| compound | space group | theory | remark | energy of mixing from V2Se5 and Ta2Se5 in the Pmmn structure [meV/atom] |
|---|---|---|---|---|
| V$_{3}$TaSe$_{10}$ | Pm | DFT-LDA | doubtful: it includes the strain energy of another functional's geometry | 2.928 |